Computed values

* Rh (Fm-3m), free-standing 2.96 nm thick (110) film, 22 atomic layers: PBEsol on rescaled r²SCAN geometries (remark: not checked against measurements) energy per atom relative to the bulk crystal at 0 K 0.163 eV per atom, surface excess energy based on nominal area at 0 K 2.84 J m⁻²
* Ir (iridium) (Fm-3m, #225), free-standing [100] NW (diameter 2.04 nm), 88 atoms per repeat: PBEsol on rescaled r²SCAN geometries (remark: not checked against measurements) energy per atom relative to the bulk crystal at 0 K 0.607 eV per atom, surface excess energy based on nominal area at 0 K 3.50 J m⁻²
* AuAl2 (Fm-3m), free-standing 1.07 nm diameter [110] nanowire, 21 atoms per repeat, as Al14Au7: r2SCAN (remark: not checked against measurements; partly reconstructed from the ideal cut) energy per atom relative to the bulk crystal at 0 K 0.615 eV per atom, surface excess energy based on nominal area at 0 K 1.46 J m⁻²
* HfSi2 (hafnium disilicide) (Cmcm, #63), free-standing [001] NW (diameter 0.58 nm), 6 atoms per repeat, as Hf2Si4: PBEsol on rescaled r²SCAN geometries (remark: not checked against measurements) energy per atom relative to the bulk crystal at 0 K 1.285 eV per atom, surface excess energy based on nominal area at 0 K 1.88 J m⁻²